Relaxed structures from a DFT study of Sc on Si's site in SiC (F-43m)

They can include metastable forms and reference structures, such as a clean host or a free molecule. Learned potentials proposed many of the starting structures, and made any amorphous part.

A periodic cell (C108ScSi107, charge -1), relaxed in HSE06:
216
Lattice="0 13.0701 0 -13.0701 0 0 0 0 13.0701" pbc="T T T"
Si -8.718 0 0
Si -4.352 0 0
Sc 0 0 0
Si -10.871 2.199 0.022
Si -6.535 2.179 0
Si -8.701 4.369 0.001
Si -4.369 4.369 -0.001
Si 0 4.352 0
Si -10.891 6.535 0
Si -6.535 6.535 0
Si -2.179 6.535 0
Si -8.701 8.701 -0.001
Si -4.369 8.701 0.001
Si 0 8.718 0
Si -6.535 10.891 0
Si -2.199 10.871 0.023
C -7.624 1.09 1.09
C -3.268 1.09 1.09
C -9.773 3.297 1.091
C -5.448 3.271 1.091
C -1.09 3.268 1.09
C -11.98 5.446 1.09
C -3.271 5.448 1.091
C -7.617 5.453 1.091
C -9.8 7.622 1.091
C -5.453 7.617 1.091
C -1.09 7.624 1.09
C -11.98 9.802 1.09
C -7.622 9.8 1.091
C -3.297 9.773 1.091
C -9.802 11.98 1.09
C -5.446 11.98 1.09
C -11.855 1.215 1.215
C -1.215 11.855 1.215
Si -10.871 0.022 2.199
Si -6.535 0 2.179
Si -13.048 2.199 2.199
Si -8.709 2.183 2.183
Si -4.355 2.177 2.177
Si -10.887 4.361 2.183
Si -6.534 4.359 2.18
Si -2.177 4.355 2.177
Si -8.712 6.536 2.18
Si -4.359 6.534 2.18
Si 0 6.535 2.179
Si -10.893 8.715 2.177
Si -6.536 8.711 2.18
Si -2.183 8.709 2.183
Si -8.715 10.893 2.177
Si -4.361 10.887 2.183
Si -0.022 10.871 2.199
Si -2.199 13.048 2.199
C -9.773 1.091 3.297
C -5.448 1.091 3.271
C -1.09 1.09 3.268
C -11.979 3.297 3.297
C -7.62 3.272 3.272
C -3.268 3.268 3.268
C -5.446 5.446 3.27
C -1.091 5.448 3.271
C -9.798 5.45 3.272
C -11.979 7.622 3.271
C -7.624 7.624 3.27
C -3.272 7.62 3.272
C -9.802 9.802 3.268
C -5.45 9.798 3.272
C -1.091 9.773 3.297
C -11.98 11.98 3.268
C -7.622 11.979 3.271
C -3.297 11.979 3.297
Si -8.701 0.001 4.369
Si 0 0 4.353
Si -10.887 2.183 4.361
Si -6.534 2.18 4.359
Si -2.177 2.177 4.355
Si -8.712 4.358 4.358
Si -4.356 4.356 4.357
Si 0.001 4.369 4.369
Si -10.89 6.536 4.359
Si -6.535 6.535 4.358
Si -2.18 6.534 4.359
Si -8.714 8.714 4.357
Si -4.358 8.712 4.358
Si -0.001 8.701 4.369
Si -10.893 10.893 4.355
Si -6.536 10.89 4.359
Si -2.183 10.887 4.361
Si -4.369 13.069 4.369
C -11.98 1.09 5.446
C -3.271 1.091 5.448
C -5.446 3.27 5.446
C -1.091 3.271 5.448
C -7.623 5.447 5.447
C -3.27 5.446 5.446
C -9.8 7.624 5.446
C -5.447 7.623 5.447
C -11.979 9.8 5.448
C -7.624 9.8 5.446
C -9.8 11.979 5.448
C -1.09 11.98 5.446
C -7.617 1.091 5.453
C -9.798 3.272 5.45
C -11.979 5.453 5.453
C -1.091 7.617 5.453
C -3.272 9.798 5.45
C -5.453 11.979 5.453
Si -10.891 0 6.535
Si -6.535 0 6.535
Si -2.179 0 6.535
Si -8.712 2.18 6.536
Si -4.359 2.18 6.534
Si 0 2.179 6.535
Si -10.89 4.359 6.536
Si -6.535 4.357 6.535
Si -2.18 4.359 6.534
Si -8.713 6.535 6.535
Si -4.358 6.535 6.535
Si 0 6.535 6.535
Si -10.89 8.711 6.534
Si -6.535 8.713 6.535
Si -2.18 8.711 6.536
Si -8.712 10.89 6.534
Si -4.359 10.89 6.536
Si 0 10.891 6.535
C -9.8 1.091 7.622
C -5.453 1.091 7.617
C -1.09 1.09 7.624
C -11.979 3.271 7.622
C -7.624 3.27 7.624
C -3.272 3.272 7.62
C -9.8 5.446 7.624
C -5.447 5.447 7.623
C -1.091 5.453 7.617
C -11.979 7.617 7.617
C -7.623 7.623 7.623
C -3.27 7.624 7.624
C -9.798 9.798 7.62
C -5.446 9.8 7.624
C -1.091 9.8 7.622
C -11.98 11.98 7.624
C -7.617 11.979 7.617
C -3.271 11.979 7.622
Si -4.369 0.001 8.701
Si 0 0 8.718
Si -10.893 2.177 8.715
Si -6.536 2.18 8.712
Si -2.183 2.183 8.709
Si -8.714 4.356 8.714
Si -4.358 4.358 8.712
Si -0.001 4.369 8.701
Si -10.89 6.534 8.712
Si -6.535 6.535 8.713
Si -2.18 6.536 8.712
Si -8.712 8.712 8.712
Si -4.357 8.714 8.714
Si 0.001 8.701 8.701
Si -10.887 10.887 8.709
Si -6.534 10.89 8.712
Si -2.177 10.893 8.715
Si -8.701 13.069 8.701
C -11.98 1.09 9.802
C -7.622 1.091 9.8
C -3.297 1.091 9.773
C -9.802 3.268 9.802
C -5.45 3.272 9.798
C -1.091 3.297 9.773
C -11.979 5.448 9.8
C -7.624 5.446 9.8
C -3.272 5.45 9.798
C -9.798 7.62 9.798
C -5.446 7.624 9.8
C -1.091 7.622 9.8
C -11.979 9.773 9.773
C -7.62 9.798 9.798
C -3.268 9.802 9.802
C -9.773 11.979 9.773
C -5.448 11.979 9.8
C -1.09 11.98 9.802
Si -6.535 0 10.891
Si -2.199 0.022 10.871
Si -8.715 2.177 10.893
Si -4.361 2.183 10.887
Si -0.022 2.199 10.871
Si -10.893 4.355 10.893
Si -6.536 4.359 10.89
Si -2.183 4.361 10.887
Si -8.712 6.534 10.89
Si -4.359 6.536 10.89
Si 0 6.535 10.891
Si -10.887 8.709 10.887
Si -6.534 8.711 10.89
Si -2.177 8.715 10.893
Si -13.048 10.871 10.871
Si -8.709 10.887 10.887
Si -4.355 10.893 10.893
Si -10.871 13.048 10.871
C -1.215 1.215 11.855
C -11.855 11.855 11.855
C -9.802 1.09 11.98
C -5.446 1.09 11.98
C -11.98 3.268 11.98
C -7.622 3.271 11.979
C -3.297 3.297 11.979
C -9.8 5.448 11.979
C -1.09 5.446 11.98
C -5.453 5.453 11.979
C -11.98 7.624 11.98
C -7.617 7.617 11.979
C -3.271 7.622 11.979
C -9.773 9.773 11.979
C -5.448 9.8 11.979
C -1.09 9.802 11.98
C -7.624 11.98 11.98
C -3.268 11.98 11.98
Si -2.199 2.199 13.048
Si -10.871 10.871 13.048

A periodic cell (C108ScSi107, net moment 1 μB), relaxed in HSE06:
216
Lattice="0 13.0701 0 -13.0701 0 0 0 0 13.0701" pbc="T T T"
C -11.98 1.092 1.086
C -7.623 1.09 1.087
C -3.272 1.092 1.086
C -9.797 3.262 1.084
C -5.446 3.267 1.087
C -1.092 3.266 1.087
C -11.968 5.415 1.058
C -7.618 5.441 1.084
C -3.271 5.445 1.088
C -9.771 7.612 1.058
C -5.449 7.624 1.086
C -1.094 7.625 1.086
C -11.982 9.808 1.086
C -7.622 9.806 1.087
C -3.293 9.805 1.064
C -9.802 11.984 1.088
C -5.449 11.985 1.086
C -1.091 12.006 1.064
Si -0.029 6.475 2.118
Si -10.832 8.743 2.118
Si -10.893 0.002 2.179
Si -6.534 0.003 2.177
Si -2.184 0.004 2.175
Si -8.71 2.175 2.177
Si -4.359 2.177 2.177
Si -0.002 2.176 2.177
Si -10.886 4.339 2.172
Si -6.532 4.354 2.177
Si -2.187 4.351 2.177
Si -8.695 6.529 2.172
Si -4.359 6.536 2.179
Si -6.532 8.716 2.177
Si -2.205 8.736 2.164
Si -8.707 10.901 2.177
Si -4.36 10.898 2.175
Si -0.022 10.918 2.164
C -11.761 7.405 3.048
C -1.192 9.905 3.163
C -9.8 1.092 3.267
C -5.452 1.095 3.267
C -1.09 1.09 3.267
C -11.98 3.267 3.267
C -7.618 3.261 3.265
C -3.272 3.265 3.267
C -9.771 5.415 3.255
C -5.449 5.443 3.266
C -1.094 5.444 3.268
C -7.623 7.624 3.267
C -3.271 7.624 3.267
C -9.8 9.808 3.268
C -5.447 9.804 3.267
C -11.98 11.984 3.267
C -7.621 11.985 3.267
C -3.29 12.004 3.267
Sc -13.013 8.657 4.3
Si -2.193 10.907 4.343
Si -8.703 0.012 4.359
Si -4.366 0.009 4.357
Si -10.891 2.176 4.359
Si -6.533 2.177 4.359
Si -2.18 2.177 4.357
Si -8.694 4.337 4.365
Si -4.368 4.346 4.359
Si -0.001 4.353 4.357
Si -10.832 6.475 4.385
Si -6.532 6.534 4.359
Si -2.205 6.521 4.379
Si -8.71 8.714 4.357
Si -4.355 8.716 4.359
Si -10.877 10.918 4.379
Si -6.534 10.894 4.357
Si -0.002 13.068 4.359
C -11.98 1.09 5.447
C -7.618 1.096 5.448
C -3.27 1.092 5.448
C -9.801 3.266 5.449
C -5.452 3.262 5.448
C -1.09 3.269 5.447
C -7.622 5.444 5.449
C -3.293 5.421 5.448
C -5.447 7.624 5.447
C -7.625 9.804 5.447
C -3.269 9.804 5.447
C -9.777 12.006 5.448
C -5.448 11.984 5.448
C -1.09 11.982 5.447
C -11.982 5.444 5.451
C -1.192 7.521 5.548
C -9.8 7.625 5.451
C -11.877 9.905 5.548
Si -10.889 0.004 6.541
Si -6.534 0.002 6.537
Si -2.178 -0.001 6.535
Si -8.71 2.177 6.539
Si -4.358 2.177 6.537
Si -0.001 2.177 6.537
Si -10.89 4.351 6.544
Si -6.533 4.354 6.539
Si -2.184 4.353 6.54
Si -8.707 6.534 6.544
Si -4.36 6.532 6.541
Si -6.534 8.714 6.537
Si -2.193 8.7 6.55
Si -13.056 10.907 6.55
Si -8.709 10.898 6.54
Si -4.356 10.892 6.535
Si -0.022 6.521 6.561
Si -10.877 8.736 6.561
C -9.799 1.092 7.628
C -5.446 1.09 7.626
C -1.091 1.092 7.627
C -11.981 3.265 7.628
C -7.624 3.267 7.627
C -3.271 3.264 7.628
C -9.802 5.445 7.627
C -5.449 5.443 7.628
C -1.091 5.421 7.649
C -11.98 7.624 7.627
C -7.621 7.624 7.628
C -3.29 7.624 7.647
C -9.777 9.805 7.649
C -5.448 9.805 7.627
C -1.09 9.804 7.625
C -11.981 12.004 7.647
C -7.621 11.985 7.628
C -3.268 11.982 7.625
Si -8.711 0.002 8.715
Si -4.356 0 8.713
Si 0 0.009 8.722
Si -10.89 2.177 8.716
Si -6.534 2.178 8.714
Si -2.181 2.177 8.715
Si -0.002 4.346 8.725
Si -8.712 4.355 8.715
Si -4.358 4.355 8.715
Si -10.893 6.536 8.715
Si -6.534 6.534 8.716
Si -2.184 6.532 8.717
Si -8.703 8.716 8.725
Si -4.366 8.714 8.722
Si -0.002 8.716 8.711
Si -10.889 10.898 8.717
Si -6.534 10.894 8.715
Si -2.178 10.892 8.712
C -11.98 1.095 9.808
C -7.623 1.09 9.803
C -3.269 1.09 9.803
C -9.801 3.267 9.803
C -5.447 3.267 9.803
C -1.091 3.262 9.809
C -11.98 5.443 9.805
C -7.623 5.444 9.803
C -3.272 5.443 9.806
C -9.8 7.624 9.805
C -5.452 7.624 9.808
C -1.09 7.624 9.803
C -11.98 9.804 9.803
C -7.618 9.805 9.809
C -3.27 9.805 9.805
C -9.799 11.985 9.806
C -5.446 11.983 9.803
C -1.091 11.984 9.805
Si -10.89 0.003 10.89
Si -6.534 0.001 10.891
Si -2.181 0.002 10.89
Si -8.712 2.178 10.891
Si -4.358 2.178 10.891
Si -0.002 2.177 10.89
Si -10.89 4.354 10.888
Si -6.534 4.355 10.891
Si -2.183 4.354 10.89
Si -8.71 6.534 10.888
Si -4.359 6.534 10.89
Si -0.002 6.534 10.889
Si -10.891 8.716 10.889
Si -6.533 8.716 10.89
Si -2.18 8.714 10.89
Si -8.71 10.896 10.89
Si -4.358 10.894 10.89
Si -0.001 10.894 10.89
C -9.801 1.09 11.98
C -5.447 1.09 11.98
C -1.091 1.096 11.975
C -11.978 3.261 11.974
C -7.623 3.266 11.979
C -3.27 3.267 11.981
C -9.797 5.441 11.975
C -5.446 5.444 11.98
C -1.092 5.444 11.979
C -11.98 7.624 11.98
C -7.618 7.622 11.974
C -3.272 7.624 11.978
C -9.801 9.806 11.979
C -5.452 9.805 11.975
C -1.09 9.804 11.982
C -11.981 11.985 11.978
C -7.624 11.984 11.981
C -3.271 11.985 11.977
Si -8.712 0.002 13.068
Si -4.358 0.002 13.068
Si -0.002 0.012 13.059
Si -10.89 2.175 13.067
Si -6.534 2.178 13.069
Si -2.183 2.177 13.067
Si -0.008 4.337 13.05
Si -8.71 4.353 13.066
Si -4.359 4.355 13.068
Si -10.886 6.529 13.052
Si -6.532 6.534 13.067
Si -2.187 6.534 13.064
Si -8.694 8.722 13.05
Si -4.368 8.716 13.059
Si -0.001 8.714 13.066
Si -10.89 10.901 13.064
Si -6.533 10.896 13.067
Si -2.184 10.898 13.066

A periodic cell (C108ScSi107, charge +1), relaxed in HSE06:
216
Lattice="0 13.0701 0 -13.0701 0 0 0 0 13.0701" pbc="T T T"
Sc -12.951 0 0
Si -8.703 0 0
Si -4.356 0 0
Si -6.53 2.18 -0.001
Si -4.364 4.364 -0.001
Si -0.002 4.363 0.001
Si -10.889 6.535 0
Si -6.53 6.535 0
Si -2.181 6.535 0
Si -8.694 8.694 0.008
Si -4.364 8.706 0.001
Si -10.839 10.826 0.027
Si -6.53 10.89 0.001
Si -2.197 10.882 0.013
C -7.624 1.09 1.09
C -3.269 1.09 1.09
C -9.774 3.296 1.103
C -5.447 3.269 1.09
C -1.094 3.272 1.089
C -11.98 5.447 1.09
C -3.271 5.449 1.089
C -7.618 5.451 1.092
C -9.8 7.621 1.092
C -5.45 7.62 1.09
C -1.09 7.624 1.09
C -11.981 9.796 1.095
C -7.621 9.8 1.091
C -3.284 9.785 1.09
C -9.801 11.979 1.091
C -5.446 11.98 1.09
C -1.165 11.899 1.171
C -11.783 1.292 1.292
Si -6.53 -0.001 2.18
Si -8.695 2.185 2.185
Si -4.358 2.178 2.178
Si -0.034 2.234 2.234
Si -10.887 4.374 2.186
Si -6.53 4.359 2.18
Si -2.188 4.363 2.181
Si -8.708 6.536 2.182
Si -4.358 6.536 2.18
Si -0.002 6.536 2.181
Si -10.889 8.704 2.188
Si -6.531 8.71 2.182
Si -2.184 8.71 2.182
Si -8.701 10.88 2.19
Si -4.359 10.888 2.182
Si -0.019 10.87 2.2
Si -10.839 13.043 2.244
Si -2.197 13.057 2.188
C -9.774 1.103 3.296
C -5.447 1.09 3.269
C -1.094 1.089 3.272
C -11.968 3.296 3.295
C -7.618 3.272 3.272
C -3.27 3.268 3.268
C -5.445 5.447 3.269
C -1.092 5.448 3.269
C -9.797 5.451 3.273
C -11.981 7.621 3.272
C -7.622 7.624 3.27
C -3.27 7.622 3.27
C -9.801 9.799 3.271
C -5.447 9.8 3.27
C -1.091 9.781 3.289
C -11.981 11.975 3.274
C -7.621 11.979 3.27
C -3.284 11.98 3.285
Si -4.364 -0.001 4.364
Si -0.002 0.001 4.363
Si -10.887 2.186 4.374
Si -6.53 2.18 4.359
Si -2.188 2.181 4.363
Si -8.709 4.36 4.36
Si -4.358 4.358 4.358
Si -0.01 4.375 4.375
Si -10.889 6.537 4.361
Si -6.533 6.535 4.358
Si -2.183 6.536 4.359
Si -8.709 8.71 4.36
Si -4.357 8.712 4.358
Si -0.002 8.703 4.367
Si -10.889 10.882 4.366
Si -6.531 10.888 4.36
Si -2.184 10.888 4.36
Si -8.694 13.062 4.376
C -11.98 1.091 5.447
C -3.271 1.089 5.449
C -5.445 3.269 5.447
C -1.092 3.269 5.448
C -7.622 5.447 5.447
C -3.269 5.446 5.446
C -9.8 7.623 5.447
C -5.446 7.624 5.446
C -11.981 9.798 5.449
C -7.622 9.8 5.446
C -3.27 9.8 5.448
C -9.8 11.978 5.449
C -5.45 11.98 5.45
C -1.09 11.98 5.446
C -7.618 1.092 5.451
C -9.797 3.273 5.451
C -11.978 5.451 5.451
C -1.091 7.619 5.451
Si -10.889 0 6.535
Si -6.53 0 6.535
Si -2.181 0 6.535
Si -8.708 2.183 6.536
Si -4.358 2.181 6.536
Si -0.002 2.181 6.536
Si -10.889 4.361 6.537
Si -6.533 4.358 6.535
Si -2.183 4.359 6.536
Si -8.71 6.535 6.535
Si -4.358 6.535 6.535
Si -0.004 6.535 6.535
Si -10.889 8.709 6.533
Si -6.533 8.712 6.535
Si -2.183 8.711 6.534
Si -8.708 10.888 6.534
Si -4.358 10.89 6.534
Si -0.002 10.889 6.534
C -9.8 1.092 7.621
C -5.45 1.091 7.62
C -1.09 1.09 7.624
C -11.981 3.272 7.621
C -7.622 3.27 7.624
C -3.27 3.27 7.622
C -9.8 5.447 7.623
C -5.446 5.447 7.623
C -1.091 5.451 7.619
C -11.978 7.619 7.619
C -7.622 7.623 7.623
C -3.269 7.624 7.624
C -9.797 9.797 7.619
C -5.445 9.801 7.623
C -1.092 9.801 7.622
C -11.98 11.98 7.623
C -7.618 11.978 7.619
C -3.271 11.981 7.621
Si -8.694 0.008 8.694
Si -4.364 0.001 8.706
Si -10.889 2.188 8.704
Si -6.531 2.183 8.71
Si -2.184 2.182 8.71
Si -8.709 4.36 8.71
Si -4.357 4.358 8.712
Si -0.002 4.367 8.703
Si -10.889 6.533 8.709
Si -6.533 6.535 8.712
Si -2.183 6.534 8.711
Si -8.709 8.71 8.71
Si -4.358 8.712 8.712
Si -0.01 8.695 8.695
Si -10.887 10.884 8.696
Si -6.53 10.89 8.711
Si -2.188 10.889 8.707
Si -0.002 13.069 8.707
C -11.981 1.095 9.796
C -7.621 1.091 9.8
C -3.284 1.09 9.785
C -9.801 3.271 9.799
C -5.447 3.27 9.8
C -1.091 3.289 9.781
C -11.981 5.45 9.798
C -7.622 5.446 9.8
C -3.27 5.448 9.8
C -9.797 7.619 9.797
C -5.445 7.623 9.801
C -1.092 7.622 9.801
C -11.968 9.775 9.774
C -7.618 9.798 9.798
C -3.27 9.802 9.802
C -9.774 11.967 9.774
C -5.447 11.98 9.801
C -1.094 11.981 9.798
Si -10.839 0.027 10.826
Si -0.034 10.836 10.836
Si -6.53 0.001 10.89
Si -2.197 0.013 10.882
Si -8.701 2.19 10.88
Si -4.359 2.182 10.888
Si -0.019 2.2 10.87
Si -10.889 4.366 10.882
Si -6.531 4.36 10.887
Si -2.184 4.36 10.888
Si -8.708 6.534 10.887
Si -4.358 6.534 10.889
Si -0.002 6.534 10.889
Si -10.887 8.696 10.884
Si -6.53 8.711 10.89
Si -2.188 8.707 10.889
Si -8.695 10.885 10.885
Si -4.358 10.892 10.892
C -11.783 11.778 11.778
C -1.165 1.171 11.899
C -9.801 1.091 11.979
C -5.446 1.09 11.98
C -11.981 3.274 11.975
C -7.621 3.27 11.979
C -3.284 3.285 11.98
C -9.8 5.449 11.978
C -5.45 5.45 11.98
C -1.09 5.446 11.98
C -11.98 7.623 11.98
C -7.618 7.619 11.978
C -3.271 7.621 11.981
C -9.774 9.774 11.967
C -5.447 9.801 11.98
C -1.094 9.798 11.981
C -7.624 11.98 11.98
C -3.269 11.98 11.98
Si -10.839 2.244 13.043
Si -2.197 2.188 13.057
Si -8.694 4.376 13.062
Si -0.002 8.707 13.069

A periodic cell (C108ScSi107, charge +1), relaxed in HSE06:
216
Lattice="0 13.0701 0 -13.0701 0 0 0 0 13.0701" pbc="T T T"
C -11.983 1.092 1.083
C -7.624 1.088 1.086
C -3.272 1.09 1.085
C -9.799 3.261 1.082
C -5.447 3.265 1.086
C -1.094 3.264 1.086
C -11.97 5.417 1.06
C -7.62 5.44 1.083
C -3.272 5.444 1.087
C -9.776 7.609 1.059
C -5.449 7.622 1.086
C -1.096 7.623 1.083
C -11.983 9.807 1.081
C -7.623 9.803 1.085
C -3.286 9.802 1.07
C -9.803 11.983 1.084
C -5.449 11.982 1.085
C -1.093 12.001 1.067
Si -0.036 6.478 2.121
Si -10.841 8.739 2.111
Si -10.891 0.009 2.167
Si -6.533 0.002 2.173
Si -2.186 0.002 2.173
Si -8.71 2.176 2.173
Si -4.36 2.176 2.175
Si -0.004 2.176 2.174
Si -10.889 4.338 2.17
Si -2.19 4.349 2.174
Si -6.532 4.353 2.175
Si -8.697 6.527 2.17
Si -4.359 6.534 2.177
Si -6.532 8.713 2.175
Si -2.199 8.725 2.167
Si -8.703 10.902 2.165
Si -4.361 10.894 2.173
Si -0.021 10.912 2.155
C -11.785 7.42 3.063
C -1.167 9.883 3.184
C -9.802 1.091 3.264
C -5.452 1.092 3.265
C -1.092 1.088 3.266
C -11.981 3.265 3.265
C -7.62 3.261 3.263
C -3.273 3.263 3.266
C -9.776 5.416 3.252
C -5.449 5.443 3.265
C -1.096 5.44 3.266
C -7.626 7.622 3.266
C -3.271 7.622 3.266
C -9.803 9.804 3.264
C -5.448 9.802 3.265
C -11.983 11.987 3.261
C -7.623 11.982 3.265
C -3.286 11.997 3.265
Si -8.696 0.018 4.347
Si -2.199 10.9 4.342
Si -10.841 10.956 4.329
Si -4.366 0.006 4.354
Si -0.004 0.005 4.357
Si -10.891 2.177 4.355
Si -6.532 2.177 4.355
Si -2.183 2.177 4.355
Si -8.696 4.336 4.363
Si -4.366 4.348 4.356
Si -0.004 4.349 4.354
Si -10.841 6.468 4.382
Si -6.532 6.532 4.356
Si -2.199 6.524 4.368
Sc -12.953 8.712 4.355
Si -8.705 8.712 4.355
Si -4.358 8.712 4.355
Si -6.532 10.892 4.354
C -11.981 1.089 5.446
C -7.62 1.093 5.448
C -3.273 1.091 5.445
C -9.802 3.264 5.447
C -5.452 3.262 5.446
C -1.092 3.266 5.445
C -11.983 5.438 5.45
C -7.623 5.442 5.446
C -3.286 5.427 5.445
C -9.803 7.621 5.447
C -5.448 7.622 5.445
C -7.626 9.802 5.445
C -3.271 9.802 5.445
C -5.449 11.981 5.445
C -1.096 11.984 5.444
C -1.167 7.541 5.527
C -9.776 12.008 5.458
C -11.785 10.005 5.648
Si -10.889 0.016 6.541
Si -6.532 0.001 6.536
Si -2.19 0.005 6.536
Si -8.71 2.178 6.538
Si -4.36 2.178 6.536
Si -0.004 2.179 6.536
Si -10.891 4.346 6.543
Si -6.533 4.352 6.538
Si -2.186 4.352 6.537
Si -8.703 6.522 6.545
Si -4.361 6.53 6.537
Si -6.532 8.711 6.536
Si -2.199 8.699 6.543
Si -8.697 10.897 6.54
Si -4.359 10.89 6.533
Si -0.021 6.512 6.555
Si -10.841 8.686 6.599
Si -0.036 10.946 6.589
C -9.799 1.093 7.628
C -5.447 1.089 7.624
C -1.094 1.09 7.624
C -11.983 3.263 7.627
C -7.624 3.266 7.625
C -3.272 3.264 7.625
C -9.803 5.441 7.626
C -5.449 5.442 7.625
C -1.093 5.423 7.644
C -11.983 7.617 7.63
C -7.623 7.621 7.625
C -3.286 7.622 7.64
C -5.449 9.802 7.625
C -1.096 9.801 7.627
C -7.62 11.984 7.627
C -3.272 11.981 7.624
C -9.776 9.815 7.651
C -11.97 12.008 7.651
Si -8.71 0.002 8.715
Si -4.36 0 8.714
Si -0.012 0.017 8.73
Si -10.891 2.179 8.716
Si -6.534 2.177 8.714
Si -2.185 2.178 8.715
Si -0.004 4.345 8.723
Si -8.711 4.352 8.716
Si -4.359 4.354 8.714
Si -10.891 6.524 8.722
Si -6.533 6.53 8.715
Si -2.186 6.53 8.716
Si -8.696 8.704 8.732
Si -4.366 8.711 8.719
Si -0.004 8.714 8.718
Si -10.889 10.898 8.73
Si -6.532 10.893 8.715
Si -2.19 10.893 8.719
C -11.98 1.093 9.807
C -7.624 1.089 9.802
C -3.271 1.088 9.801
C -9.802 3.265 9.802
C -5.448 3.266 9.802
C -1.093 3.261 9.806
C -11.983 5.44 9.805
C -7.624 5.442 9.801
C -3.272 5.442 9.803
C -9.802 7.62 9.804
C -5.452 7.622 9.805
C -1.092 7.623 9.801
C -11.982 9.803 9.803
C -7.62 9.804 9.806
C -3.273 9.802 9.804
C -9.799 11.985 9.806
C -5.447 11.981 9.802
C -1.094 11.981 9.803
Si -10.891 0.003 10.892
Si -6.534 0 10.89
Si -2.185 0.001 10.892
Si -8.712 2.177 10.89
Si -4.359 2.177 10.89
Si -0.006 2.177 10.89
Si -10.891 4.351 10.889
Si -6.534 4.354 10.89
Si -2.185 4.353 10.889
Si -8.71 6.53 10.889
Si -4.36 6.532 10.89
Si -0.004 6.531 10.889
Si -10.891 8.712 10.89
Si -6.532 8.712 10.89
Si -2.183 8.712 10.89
Si -8.71 10.895 10.891
Si -4.36 10.893 10.891
Si -0.004 10.893 10.892
C -9.802 1.089 11.979
C -5.448 1.089 11.979
C -1.093 1.093 11.974
C -11.98 3.261 11.974
C -7.624 3.265 11.978
C -3.271 3.266 11.979
C -9.799 5.439 11.974
C -5.447 5.443 11.979
C -1.094 5.443 11.977
C -11.981 7.622 11.978
C -7.62 7.62 11.974
C -3.273 7.623 11.977
C -9.802 9.804 11.977
C -5.452 9.803 11.976
C -1.092 9.802 11.98
C -11.983 11.984 11.976
C -7.624 11.982 11.979
C -3.272 11.982 11.977
Si -8.696 8.72 13.049
Si -8.711 0.002 13.065
Si -4.359 0 13.067
Si -0.004 0.009 13.058
Si -10.891 2.175 13.064
Si -6.534 2.177 13.067
Si -2.185 2.176 13.066
Si -0.012 4.337 13.051
Si -8.71 4.352 13.065
Si -4.36 4.354 13.067
Si -10.889 6.527 13.051
Si -6.532 6.532 13.066
Si -2.19 6.531 13.062
Si -4.366 8.713 13.061
Si -0.004 8.711 13.062
Si -10.891 10.9 13.059
Si -6.533 10.895 13.065
Si -2.186 10.894 13.065
